Simulation summary

The reaction Si-CH3 + HBr → Si-Br + CH4 of one molecule with one Si-CH3 bond in hydrogenated amorphous silicon carbonitride (a-SiCN:H, 39 at.% H, Si₃₆N₂₂C₂₈H₅₄ cell) (at one 1.87 Å bond picked as typical, with the attacked Si bonded to 1 H and 3 C, and the leaving C to 3 H and 1 Si at angles of 105°, 113° and 114° to the bond, at the transition state) was studied in r2SCAN+rVV10 (remark: the glass is a bond-switching model; a higher saddle may lie on the way), where its imaginary wavenumber with the rest of the glass held still equals 221 cm-1, its distance from the attacked Si to the leaving C equals 2.13 Å, its distance from the attacked Si to the molecule's Br equals 3.70 Å, its distance from the molecule's Br to the transferred H equals 2.02 Å and its distance from the leaving C to the transferred H equals 1.22 Å.
the aqueous cleavage of the Ge-O bond of GeF3-OSiH3 (a cluster model of SiGe's oxide) by H2O2 (keeping its O-O bond) (3 further explicit waters, etchant at 1 mol/L, associative path) was studied in LC-ωPBE-D3(BJ)/SMD//B3LYP-D4 (remark: this method missed its lab check), where its Gibbs energy of the product complex relative to the separated reactants (25 °C) equals 6.1 kJ/mol.
Within r2SCAN with HSE06 band edges, a Mn atom occupying a Si lattice site (MnSi) in sinoite (disilicon dinitride oxide) (with the pure elements as reservoirs) (remark: not checked against measurements) is found to have a formation energy with Fermi level in mid gap of 3.52 eV and a most stable charge with Fermi level in mid gap of -1 e.
Within RPBE on r2SCAN+rVV10 geometries, Bi single atom on defective free-standing 1H-MoS₂ monolayer with one missing Mo atom (remark: not checked against measurements; assumes that the spin changes freely; leaving the opening costs more) is found to have a barrier to pass through the sheet from its deepest site of 1.63 eV.
Within CCSD(T)//ωB97X-D3(BJ), the gas-phase ion-pair formation e⁻ + BMeF → BF⁺ + CH3⁻ + e⁻ (remark: not checked against measurements) is found to have a thermochemical threshold energy at 0 K of 13.04 eV.
Within ωB97M-V/C-PCM//B3LYP-D4, the aqueous cleavage of the Ge-O bond of Ge(OH)3-OSi(OH)3 (a cluster model of SiGe's oxide) by acid hydrolysis with H3O⁺ (3 further explicit waters, etchant at 1 mol/L, associative path) (remark: this method missed its lab check; in ωB97M-V/SMD it lies below a neighboring minimum, so is no barrier from that side; probably too high, as the hydronium must stay beside the bond) is found to have a Gibbs energy of the first transition state relative to the separated reactants (Ge-O forms, 25 °C) of 45.9 kJ/mol, a Gibbs energy of the second transition state relative to the separated reactants (H transfer, 25 °C) of 67.7 kJ/mol and a Gibbs energy of the third transition state relative to the separated reactants (Ge-O breaks and H transfer, 25 °C) of 72.7 kJ/mol.
the oxidative attack of H₂O₂ in water on the Si–Si bond of Si(OH)₂-Si at a (100)-type edge of the hydrogen-terminated Si10 cage model of silicon (3 further explicit waters, etchant at 1 mol/L, multistep oxidation) was studied in ωB97M-V/SMD//B3LYP-D4 (remark: this method missed its lab check), where its Gibbs energy barrier at 25 °C (largest rise from the reactants or any minimum reached first) equals 82.2 kJ/mol, its log10 of the Eyring rate per bond in s⁻¹ (25 °C, 1 mol/L of etchant) equals -1.6 and its log10 of the second-order Eyring rate constant per bond in L mol⁻¹ s⁻¹ (25 °C, dilute limit) equals -1.6.
the electron-induced cleavage of a free TeCl(NCO) molecule into neutral TeCl, the NCO⁺ fragment ion and 2 outgoing electrons was studied in CCSD(T)//ωB97X-D3(BJ) (remark: not checked against measurements), where its thermochemical threshold energy at 0 K equals 14.19 eV.
adsorbed CH₄ on β-phase Mo₂N(001) with a mixed Mo–N termination was studied in rev-vdW-DF2 (remark: this method missed its lab check), where its adsorption energy (negative if bound) equals -0.21 eV.
Within DFT-r2SCAN, an O atom (neighbours Ga at 1.83 Å (which has 4 O), Ga at 1.94 Å (5 O), In at 2.17 Å (5 O); 3.33 Å from the defect) at an O vacancy (charge +1; the missing O was bonded to 2 In and 2 Zn; nearest metals In at 1.9 Å, In at 2.3 Å, Zn at 2.3 Å, Zn at 2.4 Å and Zn at 3.4 Å) in a-InGaZnO (In:Ga:Zn = 1:3:2) (remark: not checked against measurements; a learned potential made the glass; this form is never the stable one in HSE06) is found to have an isotropic ¹⁷O hyperfine coupling of -42.4 MHz, a principal ¹⁷O hyperfine value (smallest in size) of -34.0 MHz, a principal ¹⁷O hyperfine value (middle in size) of -34.2 MHz and a principal ¹⁷O hyperfine value (largest in size) of -59.0 MHz.
the reaction [Zn(H₂O)₆]²⁺ + C₆H₄NO₂⁻ ⇌ [Zn(C₆H₄NO₂)(H₂O)₄]⁺ + 2 H₂O in aqueous solution (ligand, in any protonation state: picolinate) was studied in ωB97M-V/SMD//B3LYP-D4 with 12 explicit outer waters (remark: this method missed its lab check; the method's mean absolute error on like measurements is 1.8 log units), where its log10 of the binding constant at 25 °C equals 7.5 and its standard Gibbs energy of reaction at 25 °C equals -42.5 kJ/mol.
the reaction Ru(acac)2(CO)2* → Ru(acac)2(CO)* + CO* on Ru(0001) precovered with 7.5 H per nm² (1.59 nm² cell, acac: acetylacetonate) was studied in harmonic transition-state theory on rev-vdW-DF2 (remark: this method missed its lab check on clean surfaces' barriers; any barrier to entering the layer is left out; may be too fast, as any rise to the separated fragments isn't counted), where its log10 of the reaction probability per collision from the gas (300 °C, if the layer doesn't block it) equals 0.0.
Vacancy-mediated Pt diffusion on the Ni sublattice in B31 nickel monosilicide (path: the lowest for long-range travel along one line) was studied in RPBE (remark: not checked against measurements), where its migration barrier equals 2.33 eV.
Within rev-vdW-DF2, the reaction SiH3SiH2SiH2* → SiH3SiH2* + SiH2* on Si-terminated hexagonal MoSi2(10-11) (remark: this method missed its lab check; a bond is so stretched that an adsorbate may be little more than its pieces; the saddle has no imaginary mode on a rigid slab; a lower path, on which other bonds change too, may exist; the barrier may be far too high, as the path may not begin at the reactant's lowest pose) is found to have an activation barrier from the adsorbed reactant of 0.54 eV.
Within (RPA+rSE)@PBEsol//r2SCAN+rVV10, the reaction 1/2 F2(g) → F(surface) on initially bare Si0.5Ge0.5(100), with buckled dimers (p(2×2)), after adsorbing 4.9 F per nm² (1.23 nm² cell) (remark: r2SCAN+rVV10 missed its lab check on metals; a rebuilt layer, which a real surface needn't reach; one random arrangement of the alloy) is found to have a mean reaction energy (from zero up to this coverage) of -4.38 eV.
An O atom (bonded to 2 In and 1 Ga; 3.12 Å from the defect) at an O vacancy holding one H (charge -1; as H on metal; the missing O was bonded to 1 In and 2 Ga; nearest metals Ga at 1.8 Å, Ga at 1.8 Å, In at 2.1 Å, Ga at 3.6 Å and Ga at 3.6 Å) in a-InGaZnO (In:Ga:Zn = 2:3:1) was studied in LAK on r2SCAN geometries (remark: such values missed their lab check; a learned potential made the glass; it may ionize in a larger cell; metals trap two of the electrons, and in HSE06 such forms are almost never as stable as charge +1), where its quadrupole coupling C_Q of ¹⁷O equals 5.28 MHz.
The reaction Ru(EtCp)2 → C14H17Ru* + H* (by C-H scission, on the surface's metal atoms; Ru(EtCp)2 = bis(ethylcyclopentadienyl)ruthenium) on bare (100) face of TiN (1.16 nm² cell, gas at 10 Pa) was studied in transition-state theory on optB88-vdW//r2SCAN+rVV10 (remark: r2SCAN+rVV10 missed its lab check on sticking probabilities; crowded by its periodic images; its electronic state is in doubt), where its Arrhenius activation energy of the reaction from the adsorbed state (250 °C) equals 1.14 eV and its log10 of the rate constant of the reaction from the adsorbed state in s⁻¹ (250 °C) equals 2.2.
Within transition-state theory on HSE06-D3(BJ)//r2SCAN+rVV10, the reaction C4H12NSi* + H2O → C4H13NOSi + H* at a full inhibitor layer of bis(dimethylamino)dimethylsilane (bound by SiMe2(NMe2)2 + H* → SiC4H12N* + C2H7N; 1.7 per nm²) on a-HfO₂ slab with 6.7 surface OH per nm² (1.19 nm² cell, gas at 10 Pa) (remark: r2SCAN+rVV10 missed its lab check on layers' densities and losses; one patch of a glass that a learned potential made; the saddle covers only part of the step; with estimated vibrations) is found to have a log10 of the net rate per site in s⁻¹, ignoring competing reactions (150 °C) of -11.6, a log10 of the net rate per site in s⁻¹, ignoring competing reactions (250 °C) of -9.3, a log10 of the net rate per site in s⁻¹, ignoring competing reactions (350 °C) of -7.7 and a log10 of the net rate per site in s⁻¹, ignoring competing reactions (450 °C) of -6.5.
Within ωB97M-V/SMD//B3LYP-D4 with 12 explicit outer waters, [FeCl(OH)(H₂O)₄]⁺(aq) (octahedral, sextet) is found to have a total intrinsic atomic orbital charge on the outer waters of 0.44 e.
Within a collision-limit estimate on CCSD(T)//PBE0-D3(BJ), the gas-phase reaction ZnMe(CH2SiMe3) → ZnMe + CH2SiMe3 (remark: not checked against measurements) is found to have a log10 of an upper bound on the high-pressure rate constant in s⁻¹ (200 °C) of -17.3, a log10 of an upper bound on the high-pressure rate constant in s⁻¹ (300 °C) of -10.9 and a log10 of an upper bound on the high-pressure rate constant in s⁻¹ (400 °C) of -6.5.
Within r2SCAN+rVV10, a C atom (in C6H18N3Sn; bonded to 3 H and N; one of 6 alike) of the adsorbed product of the step O-H* + Sn(NMe2)4 → O-Sn(NMe2)3* + HNMe2 on α-cristobalite SiO₂(101) with 4.9 Q³ silanols/nm² (coverage 0.61 per nm²) (remark: the product may have lower forms) is found to have a shortest bond length C-H of 1.09 Å, a longest bond length C-H of 1.10 Å, a bond length C-N of 1.47 Å and a height above the adsorbate-free surface's top heavy atom of 1.2 Å.
Within scalar-relativistic MP2, an isolated pair of neutral B and Se atoms (lowest electronic state found, classical scattering by the repulsive part of the potential, by centre-of-mass energy) (remark: not checked against measurements) is found to have a momentum-transfer cross section (at 100 eV) of 2.23 Å², a momentum-transfer cross section (at 300 eV) of 1.18 Å², a momentum-transfer cross section (at 1000 eV) of 0.533 Å² and a momentum-transfer cross section (at 3000 eV) of 0.213 Å².
Within PBEsol + Landauer transport, W at the Σ3 (111) symmetric tilt boundary about [11̄0] in bcc Mo (substituting for Mo, 1.45 solute atoms per nm²) (remark: the same calculation in r2SCAN missed its lab check on pure metals' clean boundaries; the solute hardly binds there; the solute's site lies off the boundary plane; may not be converged) is found to have a specific resistance added to the clean boundary's of 0.010 fΩ m², a specific resistance of 0.783 fΩ m², a mean electron reflection probability of 49.5 % and a Landauer conductance per area of 0.6325 ×10¹⁵ S/m².
Within DFT-HSE06, oxygen vacancy near the interface of silicon (001) with Si₄O₅N₂ (3.4 Å into the amorphous Si4O5N2 from interface 2, at a site bonded to 2 Si) (remark: one site in one model; a metastable level; this method missed its lab check) is found to have a transition level above valence band of Si (+2/+1) of 0.11 eV, a transition level below conduction band of Si (+2/+1) of 1.01 eV, a transition level above valence band of amorphous Si4O5N2 (+2/+1) of 2.43 eV and a transition level below conduction band of amorphous Si4O5N2 (+2/+1) of 3.57 eV.